Calculated properties

When Sc$_5$BN$_6$ [#155] is calculated with r2SCAN+rVV10, the hole eff. mass (directional harmonic avg.) is 0.695 mₑ.

We ran DFT (LDA) on Ta2O5 [C2/m] (-0.5% biaxial strain in the (001) plane) (remark: doubtful) and found that its hole eff. mass (directional harmonic avg.) is 1.262 mₑ.

We ran DFT (PBEsol) on VNbO$_5$ (vanadium niobium oxide) [#6] (+1.6% (001) biaxial strain, out-of-plane dimension fixed) and found that its hole eff. mass (directional harmonic avg.) is 2.029 mₑ, its total energy per atom referenced to zero strain is 5.475 meV atom⁻¹ and its mean biaxial stress (tension positive) is 4.764 GPa.

When TiSnO$_4$ (titanium tin oxide) [#30] (-2.4% strain applied along the [010] axis) is calculated with DFT (PBE) (remark: doubtful), the hole eff. mass (directional harmonic avg.) is 1.763 mₑ.

We ran mBJ on CdZnS2 [P3m1] (+2.4% biaxial strain in the (10-10) plane, other dimensions held) and found that its hole eff. mass (directional harmonic avg.) is 0.843 mₑ.

We ran DFT (PBE) on Sr$_2$TiSnO$_6$ (strontium titanium tin oxide) [#99] ((001) plane strained biaxially by +1.5%) (remark: doubtful) and found that its hole eff. mass (directional harmonic avg.) is 1.102 mₑ.

We ran DFT (LDA) on W$_2$Mo$_2$Se$_5$Te$_3$ [#156] (remark: doubtful: the gap is so narrow that the bands may be inverted) and found that its hole eff. mass (directional harmonic avg.) is 1.221 mₑ.

We ran PBE+D3(BJ) on beta-Mg$_2$P$_2$O$_7$ [#12] ((001) plane strained biaxially by +1.6%) and found that its hole eff. mass (directional harmonic avg.) is 2.175 mₑ.

When a freestanding sheet of WMoSe$_4$ (tungsten molybdenum selenide) (in-plane strain: -2%, biaxial) is calculated with SCAN, the hole eff. mass (directional harmonic avg.) is 0.535 mₑ.

When Y$_4$InN$_5$ (yttrium indium nitride) [#71] (in the Sc$_4$InN$_5$ lattice) is calculated with DFT (LDA) (remark: doubtful: the gap is so narrow that the bands may be inverted), the hole eff. mass (directional harmonic avg.) is 0.467 mₑ.

When Y$_2$InGaO$_6$ (yttrium indium gallium oxide) [#187] is calculated with DFT (PBE), the hole eff. mass (directional harmonic avg.) is 1.226 mₑ.

We ran DFT (PBE) on LiNaIn$_2$Se$_4$ (lithium sodium indium selenide) [#82] and found that its hole eff. mass (directional harmonic avg.) is 0.490 mₑ.

When Sr$_3$Hf$_2$SnO$_9$ (strontium hafnium tin oxide) [#123] (at 7.5 GPa) is calculated with LAK, the hole eff. mass (directional harmonic avg.) is 1.312 mₑ.

When YGaAlN$_3$ (yttrium gallium aluminum nitride) [#156] (in the ScGaAlN$_3$ lattice) is calculated with DFT (PBE), the hole eff. mass (directional harmonic avg.) is 0.938 mₑ.

We ran DFT (PBE) on a freestanding sheet of InI (indium iodide) and found that its hole eff. mass (directional harmonic avg.) is 0.288 mₑ and its mean 2D Young's modulus is 13.16 N/m.

We ran DFT (r2SCAN) on GaBN$_2$ [#160] (at 10 GPa) and found that its hole eff. mass (directional harmonic avg.) is 0.590 mₑ.

When W$_3$MoSe$_8$ (tungsten molybdenum selenide) [#25] ((010) plane strained biaxially by -0.75%) is calculated with vdW-DF, the hole eff. mass (directional harmonic avg.) is 0.876 mₑ.

We ran PBEsol+U on MgZnRh$_4$O$_8$ (magnesium zinc rhodium oxide) [#216] and found that its hole eff. mass (directional harmonic avg.) is 2.708 mₑ.

When Zn5STe4 [R3m] is calculated with DFT (PBEsol), the hole eff. mass (directional harmonic avg.) is 0.195 mₑ.

When ScIn3O6 [R3] (+2% uniaxial strain along [11-20]) is calculated with DFT (LDA) (remark: doubtful), the hole eff. mass (directional harmonic avg.) is 1.843 mₑ.

We ran AM05 on Si$_8$CGe$_7$ [#5] ((001) plane strained biaxially by -0.75%) (remark: doubtful: the gap is so narrow that the bands may be inverted) and found that its hole eff. mass (directional harmonic avg.) is 0.213 mₑ.

We ran DFT (PBE) on LaLuAl2O6 [R32] and found that its hole eff. mass (directional harmonic avg.) is 0.946 mₑ.

We ran DFT (r2SCAN) on 2H-AgAlO$_2$ ((0001) plane strained biaxially by +0.5%) (remark: doubtful) and found that its hole eff. mass (directional harmonic avg.) is 2.250 mₑ.

We ran AM05 on GeSi$_2$O$_6$ [#5] (remark: doubtful) and found that its hole eff. mass (directional harmonic avg.) is 3.464 mₑ.